{"compound": "Ge9Si7", "space_group": "P3m1", "system": "+1% biaxial strain in the (10-10) plane", "method": "Tersoff (force field)", "E_strain [meV per atom]": 2.379, "average in-plane normal stress (+ tensile, − compressive) [GPa]": 1.765}
{"compound": "AgMo", "space_group": "R-3m", "method": "MACE-MPA-0 (machine-learned potential)", "bulk modulus K [GPa]": 149}